Crystal	Symmetry	Case	Functional	Work function φ [eV]
TiAl2	I41/amd	(114) surface	r2SCAN	4.33
LiTaGa2	P4/mmm	(211) surface	PBEsol	3.99
BiPtO(101) slab	P4/nmm	-	r²SCAN+rVV10	4.46
Ac$_4$Mg$_7$Ge$_6$(20$\bar{1}$) slab	C2/m	-	r2SCAN	2.84